Simulation summary

Crystal  Symmetry  Method  Result
Zr3Cu2AuAl3  P-62m  vdW-DF-cx  E_form -0.5 eV per atom
Zn2Cu3Ge  R-3m  PBEsol  lowest zone-center optical phonon frequency (negative if imaginary) -51.58 cm-1
BaAgZn2  R3m  PET-OMAD-S (machine-learned potential)  lowest zone-center optical phonon frequency (negative if imaginary) 47.97 cm-1
Ru2Rh2Co  Immm  r²SCAN  net magnetic moment μ 0.4 μB per atom